Calculated properties

AgAlSi3O8 [No. 2], at T = 300 K
functional: r2SCAN meta-GGA
heat-capacity-weighted anharmonic phonon linewidth as a percentage of frequency: 4.0